Simulation summary

When the Hf-Au-Cu-Ga compound Hf4AuCu2Ga (R-3m, rhombohedral) is calculated with r2SCAN, the crystal density is 12.95 g/cm^3, the average nearest-neighbor distance is 2.818 angstrom, the unit-cell edge length a is 4.648 angstrom and the average Hf-site bond length (first coordination sphere) is 2.974 angstrom.
We ran rev-vdW-DF2 on AgGaCl4 (P-1) and found that its crystal density is 3.316 g/cm^3, its average nearest-neighbor distance is 2.266 angstrom, its unit-cell edge length a is 6.486 angstrom, its b is 6.723 angstrom, its unit cell dimension c is 7.431 angstrom and its average Ag-site bond length (2 nearest neighbors) is 2.585 angstrom.
We ran r2SCAN on the Y-Pt-Pd-Zn compound Y2Pt3PdZn2 (P3m1, trigonal) and found that its crystal density is 11.20 g/cm^3, its average nearest-neighbor distance is 2.697 angstrom, its unit-cell edge length a is 4.364 angstrom, its unit cell dimension c is 8.993 angstrom and its average Zn-site bond length (6 nearest neighbors) is 2.627 angstrom.
When yttrium selenide (Y3Se2) (R-3m, rhombohedral) is calculated with r2SCAN, the crystal density is 5.289 g/cm^3, the average nearest-neighbor distance is 2.881 angstrom, the unit-cell edge length a is 3.945 angstrom, the unit cell dimension c is 29.68 angstrom and the average Y-site bond length (6 nearest neighbors) is 3.127 angstrom.
We ran r2SCAN on the Pt-Co-Al compound PtCo3Al4 (Im-3m, cubic) and found that its crystal density is 8.095 g/cm^3, its average nearest-neighbor distance is 2.519 angstrom, its unit-cell edge length a is 5.817 angstrom and its average Co-site bond length (8 nearest neighbors) is 2.519 angstrom.
We ran PBEsol on the Nb-Ru-In compound NbRu2In (Fm-3m, cubic) and found that its crystal density is 10.86 g/cm^3, its average nearest-neighbor distance is 2.730 angstrom, its unit-cell edge length a is 6.305 angstrom and its average In-site bond length (8 nearest neighbors) is 2.730 angstrom.
We ran HSE06 on SiN2 (Pa-3, cubic) (biaxially strained by -1.2% in the (001) plane) and found that its crystal density is 4.403 g/cm^3, its average nearest-neighbor distance is 1.586 angstrom, its minimum first-shell distance around N is 1.448 angstrom, its longest N bond length in the first coordination shell is 1.448 angstrom and its strain component in the direction normal to (001) is 0.443 %.
When GaB2As3 (P63mc, hexagonal) is calculated with r2SCAN, the crystal density is 5.298 g/cm^3, the average nearest-neighbor distance is 2.139 angstrom, the unit-cell edge length a is 3.564 angstrom, the unit cell dimension c is 18.01 angstrom and the average Ga-site bond length (4 nearest neighbors) is 2.342 angstrom.